First-principles data

1. monoclinic Ge2SnSiC6 (space group Cm, monoclinic): DFT-PBEsol (remark: doubtful: the cell and its end members may not have kept one structure) energy relative to the composition-weighted average of GeSiC3 and GeSnC3 in their Imm2 forms 1.757 meV atom⁻¹